First-principles data

the H⁻ + MoHCl dissociation channel of isolated MoH$_2$Cl⁻ was studied in ωB97M-V//ωB97X-D3(BJ) (remark: not checked against measurements), where its dissociation energy D_0 equals 3.66 eV.
the gas-phase dissociation SH(OMe)⁻ → S(OMe) + H⁻ was studied in ωB97M-V//ωB97X-D3(BJ) (remark: not checked against measurements), where its dissociation energy D_0 equals 2.69 eV.
Within ωB97M-V//ωB97X-D3(BJ), the reaction AlBr$_2$⁺(g) → AlBr⁺(g) + Br(g) (remark: not checked against measurements) is found to have a dissociation energy D_0 of 3.74 eV.
Within ωB97M-V//ωB97X-D3(BJ), the gas-phase dissociation SnOI⁻ → SnO⁻ + I (remark: not checked against measurements) is found to have a dissociation energy D_0 of 3.40 eV.